{"formula": "CaZn3Te4", "sg": "Amm2", "xc": "MACE-MPA-0 (machine-learned potential)", "formation energy [eV per atom]": -0.64}
{"formula": "La2Si3O9", "sg": "P63/m", "xc": "PBE+D3(BJ)", "formation energy [eV per atom]": -3.17}